ZrCu [Cm, monoclinic], (010)-plane biaxial strain: -1.5% / PBE / d_max from Cu to its first coordination shell 3.221 Å / ε_⊥ (normal to the (010) plane) 1.513 %